DFT results

The reaction Si-H* + MoCl5 → Si-MoCl4* + HCl on α-cristobalite SiO2(101) with 4.9 Si-H per nm² (1.63 nm² cell, gas at 10 Pa) was studied in transition-state theory on r2SCAN+rVV10 (remark: this method missed its lab check on sticking probabilities; with estimated vibrations), where its log10 of the prefactor of the reaction from the adsorbed state in s⁻¹ (250 °C) equals 11.9 and its log10 of the rate constant of the reaction from the adsorbed state in s⁻¹ (250 °C) equals 0.2.